Task: estimate the r2SCAN result for Ca2AuZn (P21/m).
Answer: fraction of daylight transmitted by a 10-nm-thick film 51 %, width of the energy range where the principal components of Re ε differ in sign 0.00 eV and mean imaginary part of the interband dielectric function from 800 to 2500 nm 29

Task: estimate the r2SCAN result for Ag2Sr3 (P4/mbm).
Answer: fraction of daylight transmitted by a 10-nm-thick film 46 %, width of the energy range where the principal components of Re ε differ in sign 0.00 eV and mean imaginary part of the interband dielectric function from 800 to 2500 nm 38